AlGa2As2Sb in I-4m2, #119; PET-OMat-S+D3(BJ) (machine-learned potential); bulk modulus: 62 GPa
Zn3STe2 in Cm, #8; Stillinger-Weber (force field); bulk modulus: 85 GPa
Mo2TiHfC4 in C2/m, #12; PET-OMAD-S (machine-learned potential); bulk modulus: 273 GPa
CsRbSnCl6 in F-43m; DFT-PBEsol; bulk modulus: 12 GPa